| Crystal | Space group | Theory | Result |
|---|---|---|---|
| hexagonal W2Tl3Cl9 | No. 194 | r2SCAN+U+rVV10 | Tl 6s PDOS per atom integrated over occupied states 2.0; Tl 6s-band center vs. VBM (occupied states) -3.72 eV; Tl 6p PDOS per atom integrated over occupied states 0.7; W 5d PDOS per atom integrated over occupied states 4.5; W 5d-band center vs. VBM (occupied states) -2.82 eV; Cl 3p PDOS per atom integrated over occupied states 5.4 |
| orthorhombic ZnRhCoY2 | No. 44 | DFT (r2SCAN) | d(log moment)/d(log volume) 2.32; bulk modulus 94.6 GPa |